Calculations on a surface Hf atom (bonded to 6 O, and to O of the adsorbate; 1.6 Å below the adsorbate-free surface's top heavy atom) beside the adsorbed product of the step Ru(chd)(CO)3 → Ru(chd)(CO)2* + CO (chd = 1,3-cyclohexadiene) on hydroxylated (-111) surface of monoclinic HfO2 with 2.3 terminal and 2.3 bridging OH groups per nm² (adsorbed at an areal density of 0.76/nm²) with r2SCAN ΔSCF on r2SCAN+rVV10 geometries (remark: its lab check passed, but had no case like this; the product may have lower forms; less sure for a transition metal in a compound) yield a core-level Hf 4f7/2 binding-energy shift (relative to the substrate's own line) of 0.31 eV, an initial-state part of the Hf 4f7/2 shift (relative to the substrate's own line) of 0.27 eV and a final-state (screening) part of the Hf 4f7/2 shift (relative to the substrate's own line) of 0.04 eV.